Calculated properties

Compound  Symmetry  System  Theory  Remark  Substitutional energy [eV]
gold  -  substitutional Nb dopant (Nb_Au), 1 out of 27  DFT-HSE06  doubtful  0.85
SrLa5Au6  C2/m  Pt substituting for Au (next to 6 Au, 6 La and 2 Sr), 1 in 18  r2SCAN+rVV10  -  -0.54